DFT results

trigonal AsGaIn3N3 (space group #156), +2% biaxial strain parallel to (11-20)
functional: GFN1-xTB (tight binding)
remark: without LO-TO splitting
highest optical phonon frequency at Γ: 438 1/cm